DFT results

| crystal | symmetry | functional | result |
|---|---|---|---|
| Al10 Ca1 Rh2 | Cmcm, #63 | DFT-r2SCAN | real part of the dielectric function at 633 nm 2.4; imaginary relative permittivity (2nk) at 633 nm 38 |
| Ni1 Pd14 Te1 | Amm2, #38 | DFT-r2SCAN | magnetic polarization J 0.19 T; spin polarization of the density of states at the Fermi level -47 % |
| pyrochlore Dy2Sn2O7 | - | DFT-r2SCAN | mean Bader basin volume V_Bader of Dy 13.5 Å³; mean Bader basin volume V_Bader of Sn 10.0 Å³; mean Bader basin volume V_Bader of O 13.3 Å³ |
| Pd1 Se1 Si1 | Pca2_1, #29 | r²SCAN shifted to the HSE06 gap | long-wavelength refractive index 4.57; electronic part of the relative permittivity (ε_el) 20.9; refractive index at a wavelength of 589 nm 5.17; long-wavelength Δn 0.093; birefringence at 589 nm 0.736; optical absorption edge at 1 μm⁻¹ (direct transitions only) 0.90 eV |
| RbNp2Br11 | Ibam | r²SCAN+U | computed E_g (direct) 0.80 eV; computed SOC-corrected band gap 0.78 eV |
| La6Ru2Ga | C2/m | DFT-r2SCAN | intraband plasma frequency 3.07 eV; rms Fermi velocity ⟨v_F²⟩^(1/2) 3.26 ×10⁵ m/s; ρλ 17.9 ×10⁻¹⁶ Ω m²; min. plasma freq. 2.85 eV; plasma frequency along the direction where it is highest 3.27 eV; figure of merit ρλ along the optimal transport axis 16.0 ×10⁻¹⁶ Ω m² |
| La4 Ni3 Rh1 | Pmm2, #25 | DFT-r2SCAN | per-atom electron population of the occupied La(5d) states 2.3; E_F-referenced center of mass of the occupied La 5d partial DOS -2.06 eV; per-atom electron population of the occupied La(4f) states 0.2; E_F-referenced center of mass of the occupied La 4f partial DOS -1.67 eV; per-atom electron population of the occupied Ni(3d) states 8.9; E_F-referenced center of mass of the occupied Ni 3d partial DOS -1.76 eV |
| Ga1 Ge1 Se3 | P-31m, #162 | r²SCAN+rVV10 | m_h (∥ ab) 1.5 m_0; m_h* along c 0.59 m_0 |
| Hf1 Ir1 Mg1 Ni1 | F-43m, #216 | DFT-r2SCAN | imaginary dielectric function ε_2 (interband only) at 3 eV 9.1; imaginary dielectric function ε_2 (interband only) at 5 eV 13 |
| MoP2O6(P2O7) | P212121 | DFT-r2SCAN | average volume per atom 13.1 Å^3/atom |
| Ho1 Rb4 Se8 Tm3 | R-3m, #166 | r²SCAN+rVV10 | ΔE_f -2.03 eV atom⁻¹ |
| I5 K2 V1 | C2, #5 | r²SCAN+U+rVV10 shifted to the HSE06 gap | long-wavelength refractive index 1.90; electronic part of the relative permittivity (ε_el) 3.61; refractive index at a wavelength of 589 nm 2.06; long-wavelength Δn 0.052; birefringence at 589 nm 0.099; optical absorption edge at 1 μm⁻¹ (direct transitions only) 2.36 eV |
| C4H12B10O4 | P-1 | r²SCAN + spin-orbit coupling | valence-band spin-splitting energy 0.00 meV; linear-in-k valence-band spin-splitting parameter 0.00 eV Å; SOC-induced conduction-band spin splitting 0.00 meV; spin-splitting coefficient α for conduction electrons 0.00 eV Å |
| Ag1 Ga3 Sr2 | Fmmm, #69 | DFT-r2SCAN | DOS at the Fermi level 0.43 per eV per atom |
| Cs1 Mn1 Se3 Sm1 | Cmcm, #63 | r²SCAN+rVV10 | V_zz(Cs) 4.86 ×10²¹ V/m²; η_Q(Cs) 0.38; absolute value of the nuclear quadrupole coupling constant of cesium 0.403 MHz; highest nuclear quadrupole resonance frequency of cesium 0.085 MHz; V_zz(Mn) -3.40 ×10²¹ V/m²; η_Q(Mn) 0.21 |
| Co2 Sn3 Y3 | Cmcm, #63 | DFT-r2SCAN | mean Bader basin volume V_Bader of Y 16.9 Å³; mean Bader basin volume V_Bader of Co 19.7 Å³; mean Bader basin volume V_Bader of Sn 29.8 Å³ |